Relaxed structures from a DFT study of these cases:
- interstitial C in Al3Ta (I4/mmm)
- off-center C on Ta's site in Al3Ta (I4/mmm)
- interstitial C next to a vacancy of Al in Al3Ta (I4/mmm)

They can include metastable forms and reference structures, such as a clean host or a free molecule. Learned potentials proposed many of the starting structures, and made any amorphous part.

A periodic cell (Al191CTa64), relaxed in r2SCAN:
256
Lattice="0 0 -17.0105 15.3416 0 -8.5053 0 -15.3416 -8.5053" pbc="T T T"
Ta 13.424 -13.438 -29.797
Al 11.507 -11.511 -29.769
Al 15.339 -7.668 -29.761
Al 7.671 -13.424 -27.64
Al 11.508 -13.43 -27.648
Al 9.591 -11.507 -27.641
Al 13.424 -11.512 -27.646
Al 11.509 -9.589 -27.641
Al 15.339 -9.589 -27.641
Al 13.424 -7.666 -27.638
Al 15.335 -5.744 -27.634
Ta 0.104 -15.314 -25.516
Al 1.964 -13.389 -25.516
Al 5.758 -13.422 -25.516
Al 9.592 -13.427 -25.516
Al 13.424 -13.428 -25.516
Ta 7.674 -11.505 -25.516
Ta 11.509 -11.512 -25.516
Ta 15.339 -11.512 -25.516
Al 9.594 -9.588 -25.516
Al 13.424 -9.589 -25.516
Ta 11.512 -7.674 -25.516
Ta 15.335 -7.674 -25.516
Al 13.424 -5.712 -25.516
Al 13.424 -3.783 -23.474
Al 0.033 -13.421 -23.385
Al 3.847 -13.417 -23.385
Al 7.671 -13.424 -23.391
Al 11.508 -13.43 -23.383
Al 1.928 -11.496 -23.386
Al 5.757 -11.5 -23.389
Al 9.591 -11.507 -23.39
Al 13.424 -11.512 -23.386
Al 3.838 -9.583 -23.388
Al 7.675 -9.585 -23.39
Al 11.509 -9.589 -23.39
Al 15.339 -9.589 -23.39
Al 5.753 -7.671 -23.389
Al 9.594 -7.669 -23.39
Al 13.424 -7.666 -23.393
Al 7.666 -5.759 -23.389
Al 11.513 -5.744 -23.398
Al 15.335 -5.744 -23.398
Al 9.574 -3.849 -23.393
Al 11.471 -1.936 -23.425
Al 13.424 -0.066 -23.419
Ta 1.925 -13.421 -21.259
Ta 5.753 -13.42 -21.263
Ta 9.582 -13.421 -21.267
Al -0.001 -11.511 -21.264
Al 3.837 -11.502 -21.258
Al 7.669 -11.502 -21.268
Al 11.507 -11.511 -21.263
Ta 1.916 -9.589 -21.262
Ta 5.753 -9.585 -21.263
Ta 9.591 -9.589 -21.264
Ta 13.424 -9.593 -21.261
Al 3.833 -7.671 -21.262
Al 7.673 -7.671 -21.264
Al 11.509 -7.668 -21.27
Al 15.339 -7.668 -21.27
Ta 5.753 -5.758 -21.263
Ta 9.587 -5.755 -21.262
Ta 13.424 -5.748 -21.268
Al 3.838 -3.841 -21.263
Al 7.668 -3.841 -21.263
Al 11.508 -3.831 -21.295
Al 15.339 -3.831 -21.295
Ta 5.753 -1.921 -21.263
Ta 9.578 -1.922 -21.26
Ta 13.424 -1.909 -21.302
Al 7.665 -0.001 -21.258
Al 11.493 -0.007 -21.285
Ta 13.424 -13.438 -21.234
Al 13.424 -0.005 -19.151
Al -0.002 -13.43 -19.143
Al 3.835 -13.424 -19.135
Al 7.659 -13.417 -19.141
Al 11.473 -13.421 -19.141
Al 1.916 -11.507 -19.136
Al 5.749 -11.5 -19.137
Al 9.579 -11.496 -19.14
Al 13.424 -11.508 -19.134
Al 3.831 -9.585 -19.136
Al 7.668 -9.583 -19.138
Al 11.506 -9.587 -19.138
Al 1.912 -7.669 -19.136
Al 5.753 -7.671 -19.137
Al 9.592 -7.669 -19.138
Al 13.424 -7.668 -19.14
Al 3.84 -5.759 -19.137
Al 7.675 -5.755 -19.137
Al 11.51 -5.749 -19.143
Al 15.338 -5.749 -19.143
Al 1.932 -3.849 -19.133
Al 5.758 -3.841 -19.137
Al 9.592 -3.837 -19.14
Al 13.424 -3.834 -19.149
Al 3.846 -1.927 -19.139
Al 7.671 -1.921 -19.136
Al 11.506 -1.92 -19.146
Al 5.754 -0.002 -19.136
Al 9.589 -0.003 -19.138
Ta 11.402 -15.314 -17.011
Al 1.915 -13.427 -17.011
Al 5.748 -13.422 -17.011
Al 9.542 -13.389 -17.011
Al 13.424 -13.375 -17.011
Ta 3.832 -11.505 -17.011
Ta 7.657 -11.492 -17.011
Ta 11.491 -11.5 -17.011
Al 1.912 -9.588 -17.011
Al 5.747 -9.583 -17.011
Al 9.585 -9.58 -17.011
Al 13.424 -9.593 -17.011
Ta 3.835 -7.673 -17.011
Ta 7.672 -7.67 -17.011
Ta 11.508 -7.671 -17.011
Ta 15.34 -7.671 -17.011
Al 1.919 -5.757 -17.011
Al 5.757 -5.758 -17.011
Al 9.594 -5.752 -17.011
Al 13.424 -5.753 -17.011
Ta 0.047 -3.865 -17.011
Ta 3.854 -3.844 -17.011
Ta 7.675 -3.838 -17.011
Ta 11.51 -3.833 -17.011
Ta 15.338 -3.833 -17.011
Al 1.933 -1.951 -17.011
Al 5.758 -1.923 -17.011
Al 9.591 -1.919 -17.011
Al 13.424 -1.919 -17.011
Ta 3.84 -0.004 -17.011
Ta 7.671 -0.001 -17.011
Ta 11.51 -0.002 -17.011
Ta 15.338 -0.002 -17.011
Al -0.002 -13.43 -14.878
Al 3.835 -13.424 -14.886
Al 7.659 -13.417 -14.88
Al 11.473 -13.421 -14.88
Al 1.916 -11.507 -14.885
Al 5.749 -11.5 -14.884
Al 9.579 -11.496 -14.881
Al 13.424 -11.508 -14.887
Al 3.831 -9.585 -14.885
Al 7.668 -9.583 -14.883
Al 11.506 -9.587 -14.883
Al 1.912 -7.669 -14.885
Al 5.753 -7.671 -14.884
Al 9.592 -7.669 -14.883
Al 13.424 -7.668 -14.881
Al 3.84 -5.759 -14.884
Al 7.675 -5.755 -14.884
Al 11.51 -5.749 -14.878
Al 15.338 -5.749 -14.878
Al 1.932 -3.849 -14.888
Al 5.758 -3.841 -14.884
Al 9.592 -3.837 -14.881
Al 13.424 -3.834 -14.872
Al 0.035 -1.936 -14.92
Al 3.846 -1.927 -14.882
Al 7.671 -1.921 -14.885
Al 11.506 -1.92 -14.875
Al 1.952 -0.003 -14.869
Al 5.754 -0.002 -14.885
Al 9.589 -0.003 -14.883
Al 13.424 -0.005 -14.87
Ta 1.925 -13.421 -12.762
Ta 5.753 -13.42 -12.758
Ta 9.582 -13.421 -12.754
Al -0.001 -11.511 -12.758
Al 3.837 -11.502 -12.763
Al 7.669 -11.502 -12.753
Ta 1.916 -9.589 -12.759
Ta 5.753 -9.585 -12.758
Ta 9.591 -9.589 -12.757
Ta 13.424 -9.593 -12.76
Al 3.833 -7.671 -12.759
Al 7.673 -7.671 -12.757
Al 11.509 -7.668 -12.751
Ta 1.919 -5.755 -12.756
Ta 5.753 -5.758 -12.758
Ta 9.587 -5.755 -12.76
Ta 13.424 -5.748 -12.753
Al 3.838 -3.841 -12.758
Al 7.668 -3.841 -12.758
Ta 1.928 -1.922 -12.755
Ta 5.753 -1.921 -12.758
Ta 9.578 -1.922 -12.761
Al 0.013 -0.007 -12.78
Al 3.841 -0.001 -12.753
Al 7.665 -0.001 -12.763
Al 11.508 -3.831 -12.726
Al 15.339 -3.831 -12.726
Ta 13.424 -1.909 -12.719
Al 11.493 -0.007 -12.736
Al 0.033 -13.421 -10.636
Al 3.847 -13.417 -10.636
Al 1.928 -11.496 -10.635
Al 5.757 -11.5 -10.632
Al 0 -9.587 -10.633
Al 3.838 -9.583 -10.633
Al 7.675 -9.585 -10.631
Al 1.914 -7.669 -10.633
Al 5.753 -7.671 -10.632
Al 9.594 -7.669 -10.631
Al 3.832 -5.755 -10.632
Al 7.666 -5.759 -10.632
Al 11.513 -5.744 -10.623
Al 1.914 -3.837 -10.635
Al 5.749 -3.841 -10.632
Al 9.574 -3.849 -10.628
Al 0 -1.92 -10.641
Al 3.835 -1.921 -10.63
Al 7.66 -1.927 -10.634
Al 11.471 -1.936 -10.596
Al 13.424 -0.066 -10.602
Al 1.918 -0.003 -10.633
Al 5.753 -0.002 -10.631
Al 9.555 -0.003 -10.647
Al 13.424 -3.783 -10.547
Ta 0.016 -11.5 -8.505
Ta 3.849 -11.492 -8.505
Al 1.921 -9.58 -8.505
Al 5.759 -9.583 -8.505
Ta 3.835 -7.67 -8.505
Ta 7.672 -7.673 -8.505
Al 1.913 -5.752 -8.505
Al 5.749 -5.758 -8.505
Al 9.587 -5.757 -8.505
Ta 11.459 -3.865 -8.505
Ta 3.831 -3.838 -8.505
Ta 7.652 -3.844 -8.505
Al 9.574 -1.951 -8.505
Al 1.915 -1.919 -8.505
Al 5.748 -1.923 -8.505
C 13.424 -0.086 -8.505
Ta 3.835 -0.001 -8.505
Ta 7.666 -0.004 -8.505
Al 0 -9.587 -6.378
Al 1.914 -7.669 -6.377
Al 3.832 -5.755 -6.379
Al 1.914 -3.837 -6.376
Al 5.749 -3.841 -6.379
Al 0 -1.92 -6.37
Al 3.835 -1.921 -6.38
Al 7.66 -1.927 -6.377
Al 1.918 -0.003 -6.378
Al 5.753 -0.002 -6.379
Al 9.555 -0.003 -6.364
Ta 1.919 -5.755 -4.254
Ta 1.928 -1.922 -4.256
Al 3.841 -0.001 -4.257
Al 0.013 -0.007 -4.231
Al 0.035 -1.936 -2.091
Al 1.952 -0.003 -2.141

A periodic cell (Al191CTa64), relaxed in r2SCAN:
256
Lattice="0 0 -17.0105 15.3416 0 -8.5053 0 -15.3416 -8.5053" pbc="T T T"
Al 13.415 -15.3 -31.886
Ta 13.417 -13.41 -29.76
Al 13.424 -15.34 -27.642
Al 7.67 -13.427 -27.644
Al 11.506 -13.424 -27.641
Al 9.586 -11.508 -27.642
Al 13.422 -11.505 -27.64
Al 11.501 -9.59 -27.643
Al 13.419 -7.68 -27.648
Ta 3.833 -15.332 -25.515
Al 5.754 -13.423 -25.521
Al 9.586 -13.427 -25.517
Al 13.425 -13.427 -25.508
Ta 7.67 -11.508 -25.517
Ta 11.503 -11.509 -25.516
Al 9.582 -9.594 -25.517
Al 13.419 -9.595 -25.515
Ta 11.492 -7.686 -25.516
Al 13.387 -5.799 -25.525
Ta 11.509 -3.845 -25.515
Al 1.926 -15.3 -23.381
Al 0 -13.39 -23.369
Al 3.845 -13.411 -23.388
Al 7.667 -13.428 -23.391
Al 11.507 -13.427 -23.391
Al 1.926 -11.493 -23.386
Al 5.757 -11.502 -23.39
Al 9.586 -11.511 -23.39
Al 13.426 -11.511 -23.39
Al 3.84 -9.581 -23.389
Al 7.671 -9.589 -23.39
Al 11.501 -9.596 -23.389
Al 5.756 -7.666 -23.39
Al 9.584 -7.675 -23.39
Al 13.416 -7.684 -23.386
Al 11.497 -5.766 -23.388
Al 7.675 -5.749 -23.391
Al 13.415 -3.877 -23.381
Al 9.598 -3.831 -23.391
Al 11.535 -1.918 -23.408
Al 0 -15.322 -21.262
Al 11.504 -15.336 -21.268
Ta 1.925 -13.41 -21.255
Ta 5.753 -13.424 -21.264
Ta 9.585 -13.425 -21.265
Ta 13.428 -13.422 -21.27
Al 0 -11.498 -21.257
Al 3.841 -11.5 -21.259
Al 7.67 -11.507 -21.263
Al 11.505 -11.511 -21.264
Ta 1.921 -9.586 -21.263
Ta 5.757 -9.586 -21.264
Ta 9.585 -9.591 -21.264
Ta 13.42 -9.591 -21.263
Al 3.836 -7.666 -21.264
Al 7.671 -7.67 -21.263
Al 11.501 -7.677 -21.259
Ta 5.756 -5.752 -21.265
Ta 9.589 -5.753 -21.264
Ta 13.417 -5.767 -21.255
Al 7.673 -3.834 -21.265
Al 11.51 -3.836 -21.267
Ta 9.593 -1.918 -21.265
Ta 13.434 -1.918 -21.281
Al 11.51 0.001 -21.267
Al 1.866 -3.823 -19.158
Al 3.823 -1.918 -19.161
Al 1.917 -15.34 -19.137
Al 0 -13.421 -19.133
Al 3.836 -13.424 -19.136
Al 7.672 -13.427 -19.139
Al 11.519 -13.436 -19.142
Al 1.92 -11.505 -19.134
Al 5.756 -11.508 -19.137
Al 9.59 -11.509 -19.139
Al 13.419 -11.497 -19.142
Al 0 -9.588 -19.135
Al 3.841 -9.59 -19.138
Al 7.671 -9.589 -19.139
Al 11.501 -9.587 -19.138
Al 1.923 -7.68 -19.142
Al 5.752 -7.668 -19.139
Al 9.586 -7.669 -19.137
Al 13.422 -7.672 -19.134
Al 0 -5.767 -19.141
Al 11.506 -5.753 -19.136
Al 3.823 -5.741 -19.142
Al 7.67 -5.75 -19.139
Al 5.75 -3.835 -19.139
Al 9.59 -3.834 -19.138
Al 13.424 -3.837 -19.137
Al 7.67 -1.918 -19.139
Al 11.509 -1.918 -19.139
Al 5.75 0 -19.139
Al 9.59 -0.002 -19.138
Al 1.941 -1.918 -17.196
Ta 11.509 -15.332 -17.01
Al 1.917 -13.427 -17.003
Al 5.755 -13.427 -17.011
Al 9.587 -13.423 -17.016
Al 13.387 -13.378 -17.02
Ta 0 -11.504 -17.011
Ta 3.839 -11.509 -17.01
Ta 7.672 -11.508 -17.012
Ta 11.492 -11.491 -17.011
Al 1.923 -9.595 -17.01
Al 5.76 -9.594 -17.012
Al 9.582 -9.583 -17.012
Al 13.419 -9.582 -17.01
Ta 0 -7.681 -17.009
Ta 3.85 -7.686 -17.011
Ta 7.67 -7.669 -17.012
Ta 11.503 -7.668 -17.01
Al 1.954 -5.799 -17.02
Al 5.754 -5.754 -17.016
Al 13.425 -5.75 -17.003
Al 9.586 -5.75 -17.011
Ta 0 -3.962 -16.958
Ta 3.833 -3.845 -17.01
Ta 7.666 -3.833 -17.012
Ta 11.505 -3.836 -17.016
C 0 -1.918 -16.953
Al 5.739 -1.918 -17.017
Al 9.587 -1.918 -17.008
Al 13.425 -1.918 -17.002
Ta 7.666 -0.003 -17.012
Ta 11.505 0.001 -17.016
Al 0 -13.436 -14.877
Al 3.834 -13.427 -14.886
Al 7.675 -13.428 -14.886
Al 11.497 -13.411 -14.883
Al 1.915 -11.511 -14.885
Al 5.756 -11.511 -14.885
Al 9.584 -11.502 -14.884
Al 13.416 -11.493 -14.88
Al 0 -9.591 -14.884
Al 3.84 -9.596 -14.884
Al 7.671 -9.589 -14.884
Al 11.501 -9.581 -14.884
Al 1.926 -7.684 -14.88
Al 5.757 -7.675 -14.884
Al 9.586 -7.666 -14.885
Al 13.426 -7.666 -14.885
Al 0 -5.787 -14.864
Al 3.845 -5.766 -14.883
Al 7.667 -5.749 -14.886
Al 11.507 -5.75 -14.886
Al 1.926 -3.877 -14.876
Al 5.744 -3.831 -14.886
Al 9.587 -3.834 -14.887
Al 13.43 -3.827 -14.876
Al 3.807 -1.918 -14.902
Al 7.665 -1.918 -14.885
Al 11.51 -1.918 -14.884
Al 5.744 -0.005 -14.886
Al 9.587 -0.002 -14.887
Al 13.43 -0.008 -14.876
Al 0 -1.918 -14.843
Al 3.837 -15.336 -12.763
Ta 1.913 -13.422 -12.765
Ta 5.756 -13.425 -12.76
Ta 9.589 -13.424 -12.758
Al 0 -11.507 -12.759
Al 3.836 -11.511 -12.759
Al 7.671 -11.507 -12.758
Al 11.501 -11.5 -12.753
Ta 1.921 -9.591 -12.758
Ta 5.757 -9.591 -12.758
Ta 9.585 -9.586 -12.758
Ta 13.42 -9.586 -12.758
Al 0 -7.679 -12.752
Al 3.841 -7.677 -12.753
Al 7.67 -7.67 -12.758
Al 11.505 -7.666 -12.759
Ta 5.753 -5.753 -12.758
Ta 9.585 -5.752 -12.76
Ta 13.428 -5.755 -12.765
Al 0 -3.855 -12.757
Al 3.832 -3.836 -12.761
Al 7.668 -3.834 -12.76
Al 11.504 -3.841 -12.763
Ta 1.908 -1.918 -12.776
Ta 5.748 -1.918 -12.76
Ta 9.585 -1.918 -12.759
Ta 13.388 -1.918 -12.778
Al 3.832 0.001 -12.761
Al 7.668 -0.001 -12.76
Ta 1.925 -5.767 -12.749
Al 13.476 -3.823 -10.653
Al 11.518 -1.918 -10.656
Al 13.476 -0.012 -10.653
Al 0 -13.41 -10.635
Al 3.823 -13.436 -10.636
Al 1.923 -11.497 -10.637
Al 5.752 -11.509 -10.634
Al 0 -9.589 -10.63
Al 3.841 -9.587 -10.633
Al 7.671 -9.589 -10.633
Al 1.92 -7.672 -10.629
Al 5.756 -7.669 -10.632
Al 9.59 -7.668 -10.634
Al 0 -5.757 -10.627
Al 3.836 -5.753 -10.631
Al 7.672 -5.75 -10.633
Al 11.519 -5.741 -10.636
Al 1.917 -3.837 -10.632
Al 5.751 -3.834 -10.633
Al 9.592 -3.835 -10.633
Al 0 -1.918 -10.635
Al 3.833 -1.918 -10.634
Al 7.672 -1.918 -10.634
Al 5.751 -0.002 -10.633
Al 9.592 0 -10.633
Al 13.4 -1.918 -8.691
Ta 0 -15.215 -8.453
Al 1.954 -13.378 -8.514
Ta 0 -11.496 -8.504
Ta 3.85 -11.491 -8.506
Al 1.923 -9.582 -8.505
Al 5.76 -9.583 -8.507
Ta 0 -7.673 -8.506
Ta 3.839 -7.668 -8.505
Ta 7.672 -7.669 -8.507
Al 1.917 -5.75 -8.497
Al 9.587 -5.754 -8.511
Al 5.755 -5.75 -8.506
Ta 0 -3.834 -8.511
Ta 3.837 -3.836 -8.511
Ta 7.676 -3.833 -8.507
Al 1.917 -1.918 -8.496
Al 5.755 -1.918 -8.503
Al 9.603 -1.918 -8.512
Ta 0 -0.002 -8.511
Ta 3.837 0.001 -8.511
Ta 7.676 -0.003 -8.507
Al 0 -9.586 -6.379
Al 1.915 -7.666 -6.38
Al 0 -5.741 -6.371
Al 3.834 -5.75 -6.381
Al 1.911 -3.827 -6.37
Al 5.755 -3.834 -6.382
Al 0 -1.918 -6.354
Al 3.832 -1.918 -6.378
Al 7.676 -1.918 -6.38
Al 1.911 -0.008 -6.37
Al 5.755 -0.002 -6.382
Al 9.598 -0.005 -6.381
Al 0 -7.67 -4.253
Ta 1.913 -5.755 -4.26
Al 3.837 -3.841 -4.258
Ta 1.954 -1.918 -4.273
Ta 5.757 -1.918 -4.254
Al 7.673 -0.001 -4.254
Al 0 -3.784 -4.159
Al 0 -0.052 -4.159
Al 1.866 -0.012 -2.148
